Simulation summary

formula, space group, case, theory, remark, result
MgO, -, "In_Mg, charge state +1, free-carrier scattering neglected, defect concentration 1 × 10²⁰ cm⁻³", HSE06 (partly with r2SCAN force constants) + T-matrix and Boltzmann transport, the same calculation in r2SCAN missed its lab check on dopants that give free carriers; the defect's scattering is probably a little low, lattice thermal conductivity at 300 K with a boundary scattering length of 20 nm 16.8 W m⁻¹ K⁻¹; lattice thermal conductivity at 300 K with a boundary scattering length of 100 nm 25.5 W m⁻¹ K⁻¹; lattice thermal conductivity at 300 K with a boundary scattering length of 1000 nm 33.2 W m⁻¹ K⁻¹
GaAs, -, "Hf_Ga, defects of charge +1, ignoring scattering from mobile carriers", r2SCAN + T-matrix and Boltzmann transport, this method missed its lab check on dopants that give free carriers; the defect's scattering is probably a little low, κ_lat(300 K) at a defect concentration of 1×10¹⁷ cm⁻³ 42.5 W m⁻¹ K⁻¹; 300 K lattice thermal conductivity at a defect density of 1E18 cm-3 41.7 W m⁻¹ K⁻¹; phonon contribution to the thermal conductivity at 300 K with 1 × 10¹⁹ defects per cm³ 36.4 W m⁻¹ K⁻¹; 300 K lattice thermal conductivity at a defect density of 1E20 cm-3 22.1 W m⁻¹ K⁻¹; phononic thermal conductivity at 300 K with 1 × 10²¹ defects per cubic centimetre 8.66 W m⁻¹ K⁻¹
4H-SiC, P6₃mc, "Hf_Si, 4H, Si(k) site, neutral charge state, defect concentration 1×10²⁰ cm⁻³, directionally averaged", r2SCAN + T-matrix and Boltzmann transport, this method missed its lab check, lattice thermal conductivity at 300 K with defect scattering from the mass difference only 143 W m⁻¹ K⁻¹; lattice thermal conductivity κL at 300 K including only the force-constant perturbation of the defect 246 W m⁻¹ K⁻¹
sapphire (Al₂O₃), -, "As_Al, charge state +2, free-carrier scattering neglected, directionally averaged", PBEsol (partly with r2SCAN force constants) + T-matrix and Boltzmann transport, the same calculation in r2SCAN missed its lab check on dopants that give free carriers; the defect's scattering is probably a little low, κ_lat(300 K) at a defect concentration of 1×10¹⁷ cm⁻³ 36.5 W m⁻¹ K⁻¹; 300 K lattice thermal conductivity at a defect density of 1E18 cm-3 36.4 W m⁻¹ K⁻¹; phonon contribution to the thermal conductivity at 300 K with 1 × 10¹⁹ defects per cm³ 35.6 W m⁻¹ K⁻¹; 300 K lattice thermal conductivity at a defect density of 1E20 cm-3 30.4 W m⁻¹ K⁻¹; phononic thermal conductivity at 300 K with 1 × 10²¹ defects per cubic centimetre 17.9 W m⁻¹ K⁻¹